DFT results

According to r²SCAN+rVV10, the reaction Sn* + 4 F* + 3 Ga(NMe2)3(g) → Sn vacancy + SnF(NMe2)3(g) + 3 GaF(NMe2)2(g) at a top Sn atom (originally bonded to 6 F) on SnF4(001) facet (A = 1.65 nm² per surface cell) (remark: this method missed its lab check on which materials etch) has an energy of the overall reaction per atom removed of 3.93 eV.
At the RPBE//r²SCAN+rVV10 level, the etch reaction BaF2(s) + 2 CH3OH(g) → Ba(OCH3)2(g) + 2 HF(g) of BaF2 bulk phase in Fm-3m (remark: only r2SCAN+rVV10 has a lab check's verdict) shows an energy of the overall reaction per atom removed of 4.33 eV.
According to rev-vdW-DF2//r²SCAN+rVV10, the reaction Sc* + 3 F* + 2 iPrOH(g) → Sc vacancy + ScF(OiPr)2(g) + 2 HF(g) at a top Sc atom (originally bonded to 5 F) on fivefold site on the (100) surface of ScF3 (A = 1.62 nm² per surface cell) (remark: r2SCAN+rVV10 missed its lab check on which materials etch; includes a rearrangement of the surface; the vacancy's form may be peculiar to r2SCAN+rVV10) has an energy of the overall reaction per atom removed of 6.01 eV.
According to HSE06-D3(BJ)//r²SCAN+rVV10, the reaction Hf* + 4 F* + 4 Zn(C2H5)2(g) → Hf vacancy + Hf(C2H5)4(g) + 4 ZnF(C2H5)(g) at a top Hf atom (originally bonded to 6 F; already out on the surface, 6.3 Å from its lattice site) on fluorinated monoclinic HfO2(-111), with 18.3 F per nm² (in a rebuilt form of the surface, 1.31 nm² cell) (remark: r2SCAN+rVV10 missed its lab check on which materials etch; the surface has many rebuilt forms, and lower ones may exist; the surface is metastable, as it has a lower form) has an energy of the overall reaction per atom removed of 7.28 eV.
At the HSE06-D3(BJ)//r²SCAN+rVV10 level, the reaction Al* + 3 F* + 2 SiI4(g) → Al vacancy + AlFI2(g) + 2 SiFI3(g) at a top Al atom (originally bonded to 6 F) on (01-12) surface of α-AlF3 at its hexacoordinate site (A = 1.92 nm² per surface cell) (remark: r2SCAN+rVV10 missed its lab check on which materials etch) shows an energy of the overall reaction per atom removed of 4.96 eV.
According to rev-vdW-DF2//r²SCAN+rVV10, the reaction Al* + 3 F* + 3 NH3(g) → Al vacancy + Al(NH2)3(g) + 3 HF(g) at a top Al atom (originally bonded to 3 O and 3 F) on fluorinated α-Al2O3(0001) with 15.3 F/nm² (A = 1.37 nm² per surface cell) (remark: r2SCAN+rVV10 missed its lab check on which materials etch) has an energy of the overall reaction per atom removed of 6.96 eV.
At the RPBE//r²SCAN+rVV10 level, the reaction Zr* + 4 F* + 3 Si(CH3)3(OCH3)(g) → Zr vacancy + ZrF(OCH3)3(g) + 3 SiF(CH3)3(g) at a top Zr atom (originally bonded to 6 F) on ZrF4(-111) in the β phase (A = 1.80 nm² per surface cell) (remark: r2SCAN+rVV10 missed its lab check on which materials etch) shows an energy of the overall reaction per atom removed of 0.17 eV.
At the ωB97M-V//r²SCAN+rVV10 level, the reaction Ga* + 3 F* + 2 H(Me2amd)(g) → Ga vacancy + GaF(Me2amd)2(g) + 2 HF(g) (Me2amd = N,N'-dimethylacetamidinate) at a top Ga atom (originally bonded to 6 F) on GaF3(01-12) at its sixfold site (2.01 nm² cell) (remark: r2SCAN+rVV10 missed its lab check on which materials etch) shows an energy of the overall reaction per atom removed of 3.94 eV.
According to ωB97M-V//r²SCAN+rVV10, the etch reaction SrF2(s) + CF3COOH(g) → SrF(CF3COO)(g) + HF(g) of SrF2 bulk phase in Fm-3m (remark: only r2SCAN+rVV10 has a lab check's verdict) has an energy of the overall reaction per atom removed of 4.02 eV.